* clean Si(111)-2×2 with adatoms, band of the wag of SiH2 bonded to C and Si (mixed with the rock of CH3 bonded to Si; Si-C stretch of CH3 bonded to Si; one mode per cell) at the reacting site after the step SiH3CH3(g) → SiH2CH3* + H* (at an adatom and the nearest rest atom (bare Si and bare Si)), 1.5 nm² cell: r2SCAN+rVV10 (remark: not checked against measurements; the product may have lower forms) per-cell infrared absorption intensity for light polarized normal to the surface 4.2 km/mol
* bare Ru(0001) surface, band of the rock of CH3 bonded to N (the 2nd highest in wavenumber of 3 such; one mode per cell) at the reacting site before the step NMe2* → NMe* + CH3* (earlier: NMe2 is adsorbed alone), 1.0 nm² supercell: PBEsol (remark: not checked against measurements) per-cell infrared absorption intensity for light polarized normal to the surface 0.0 km/mol
* α-cristobalite SiO₂(101) slab bearing 4.9 single silanols (≡Si-OH) per square nanometer of surface, band of the antisymmetric C-H stretch of CH3 bonded to Si (6 modes per cell) at the reacting site before the step O-SiMe3* + ZrCl4 → O-ZrCl3* + SiMe3Cl (earlier: SiMe3(NMe2) binds at O-H and loses NMe2 as HNMe2), 1.6 nm² supercell: PBEsol (remark: not checked against measurements) per-cell infrared absorption intensity for light polarized normal to the surface 7.8 km/mol
* (0001) surface of β-Si₃N₄ bearing 6.0 NH₂ and 6.0 NH per square nanometer, band of the bend of NH bonded to two Si (the lower in wavenumber of 2 such; one mode per cell) at the reacting site after the step N-H* + N-Hf(NH2)3* → (N)2Hf(NH2)2* + NH3 (earlier: HfCl4 binds at N-H and loses Cl as HCl, then NH3 replaces the grafted group's Cl with NH2, releasing HCl (three times)), 1.5 nm² supercell: PBEsol (remark: not checked against measurements; the product may have lower forms; less sure, as it couples to atoms that were held) per-cell infrared absorption intensity for light polarized normal to the surface 0.3 km/mol